When the (101) surface of Hf2Ni in I4/mcm (10.0 Å film) is calculated with r2SCAN, the average nearest-neighbor distance is 2.605 Å, the slab thickness between the outermost nuclei is 8.560 Å and the shortest interatomic distance is 2.513 Å. When In10N2AsP3Sb4 in Pm is calculated with r2SCAN (remark: doubtful: it includes the strain energy of another functional's geometry), the mixing energy relative to In5NP2Sb2 and In5NAs2Sb2 in the R3m structure is 0.190 meV atom⁻¹. We ran mTASK on the (010) surface of MgCdZnTe3 in Imm2 (11.2 Å film) and found that its IP is 5.65 eV. We ran HSE06 on the (010) surface of Zr6FeCo5 in Cmmm (6.7 Å film) and found that its theoretical E_gap is 0.00 eV. We ran PET-OMAD-S (machine-learned potential) on VMo3Ru12 in Imm2 and found that its average volume per atom is 13.6 Å³ per atom. We ran optB88-vdW on the Nb2Ru (001) surface in I4/mmm (slab thickness = 19.1 Å) and found that its DOS within ~0.2 eV of EF is 1.319 states/eV per atom. When the Sc2Zr3C4 (110) surface in C2/m (slab thickness = 12.5 Å) is calculated with PBEsol, the theoretical E_gap is 0.00 eV. We ran HSE06 on InAl3BAs5 in R3m and found that its theoretical largest spacing between adjacent energy levels near the Fermi level is 0.330 eV and its theoretical energy separation between the highest filled and lowest empty states is 0.330 eV. When alpha-NbPd3 is calculated with r2SCAN-L, the DOS within ~0.4 eV of EF is 0.522 states/eV per atom. When the 1T-Li2NiO2 (0001) surface (slab thickness = 9.9 Å) is calculated with LDA+U+SOC, the maximum spin magnetic moment on a single atom is 1.673 Bohr magnetons and the magnitude of the largest atomic orbital magnetic moment is 0.213 Bohr magnetons. We ran r2SCAN on the Co2NiAg (100) surface in I4/mmm (slab thickness = 5.4 Å) and found that its theoretical E_gap is 0.00 eV. We ran r2SCAN on the neutral point defect Si_i in Ca3Cu4Si2 in C2/m (27-atom supercell) and found that its DOS within ~0.4 eV of EF is 0.368 states/eV per atom. We ran PBEsol on La3AgAu in Cmcm and found that its K0 is 47 GPa. We ran HSE06 on the Sr2In3Bi2 (100) surface in C2/m (slab thickness = 16.8 Å) and found that its vacuum work function is 3.49 eV. We ran LAK on Cs2Rb2KNaAs2 in P3m1 (remark: doubtful: it includes the strain energy of another functional's geometry) and found that its heat of formation is -0.39 eV/atom. We ran HSE12s on Ca2IrRhGa in C2 and found that its average volume per atom is 20.4 Å³ per atom. When the TiRh2Al (100) surface in I4/mmm (slab thickness = 8.2 Å) is calculated with mBEEF, the theoretical E_gap is 0.00 eV. We ran r2SCAN on CaPd6In6 in Immm and found that its DOS within ~0.4 eV of EF is 0.484 states/eV per atom. When Al substituting for Si (site 10 of 10) in Sn2Si5 in P1 (1 in 20) is calculated with TM (remark: doubtful: it includes the strain energy of another functional's geometry), the substitution energy E_sub is 0.40 eV. We ran SevenNet-0 (machine-learned potential) on Ba4ZnHgAsP3 in P1 and found that its average volume per atom is 32.5 Å³ per atom. When a sheet of TlHCl2 in P21/m (2 layers) is calculated with LDA, the theoretical Eg (direct) is 3.214 eV. We ran HSE03 on Sc2AgAl2 in P4/mbm and found that its DOS within ~0.4 eV of EF is 0.581 states/eV per atom. When the TiNb (110) surface in P4/nmm (slab thickness = 4.6 Å) is calculated with r2SCAN, the vacuum work function is 4.41 eV. When Mg2SeS in P-4m2 is calculated with WC, the Voigt–Reuss–Hill shear modulus is 16.15 GPa, the Young's modulus (Voigt–Reuss–Hill average) is 43.95 GPa, the mixing energy relative to MgSe and MgS in the F-43m structure is 6.909 meV atom⁻¹, the VRH Poisson's ratio is 0.361, the longitudinal wave velocity of the polycrystalline aggregate is 5.214 km s⁻¹ and the aggregate shear-wave velocity VS is 2.433 km s⁻¹.